Simulation summary

RPBE//r²SCAN+rVV10 gives the removal of one surface atom as SiCl(g) on H-covered 4H-SiC(0001) face (H:Si = 1:1 in the top layer) after 9.2 H per nm² are replaced by Cl (0.98 nm² cell) (remark: not checked against measurements; a rebuilt layer, which a real surface needn't reach; an upper bound; on the hexagonally stacked one of this polytype's two terraces) a removal energy at the easiest site found, with any ligands taken from the surface of 6.74 eV.